DFT results

Calculations on Nb substituting for U (10-fold site) in U3Al2Si3 [I4cm] (1 in 12) with SevenNet-0 (machine-learned potential) yield a substitution energy of -0.74 eV.
With SOGGA11, we obtain for titanium on the vanadium site in VW$_{2}$B$_{2}$ [No. 127] (1 in 6) (remark: doubtful: it includes the strain energy of another functional's geometry) a substitution energy of -0.08 eV.